Calculated properties

compound & system & theory & remark & result \\
\hline
TS3, aqueous H2O2 oxidation of Al-As in AlCl2(H2O)-AsH2 (AlAs cluster model) & 3 further explicit waters, etchant at 1 mol/L, multistep oxidation; at this point: 2 H transfers & ωB97M-V/SMD//B3LYP-D4 & - & Al-As Wiberg bond order (bond to the leaving group) 0.40; net atomic charge of the aluminum centre from intrinsic atomic orbitals 1.09 e; charge of the departing As atom in the intrinsic atomic orbital basis 0.27 e \\
amorphous Si42C10O64 cell representing H-free SiOC with 9 at.% C & reaction Si-C + HBr → Si-Br + H-C of one molecule with one Si-C bond, at one 1.89 Å bond picked as typical, with the attacked Si bonded to 2 O and 2 C, and the leaving C to 4 Si at angles of 82°, 112° and 120° to the bond & rev-vdW-DF2 on r²SCAN+rVV10 geometries & not checked against measurements; the glass is a bond-switching model & energy of the unreacted molecule adjacent to the bond vs. the isolated molecule and guest-free glass -0.43 eV \\